clean c-TaN(100), distorted, reaction Hf(OiPr)4 → C12H27HfO4* + H* (by C-H scission, with the H going to the surface's N; Hf(OiPr)4 = tetraisopropoxohafnium), 1.54 nm² cell / r2SCAN+rVV10 (remark: a structure isn't fully relaxed; the ideal slab's distortion is peculiar to this cell) / length of the H-N bond created by the reaction, measured in the product 1.03 angstrom
bare TiN(100), reaction Ru(EtCp)(NC4H4) → C11H12NRu* + H* (by C-H scission, with the H going to the surface's N; Ru(EtCp)(NC4H4) = (ethylcyclopentadienyl)(pyrrolyl)ruthenium), 1.16 nm² cell / r2SCAN+rVV10 / length of the H-N bond created by the reaction, measured in the product 1.03 angstrom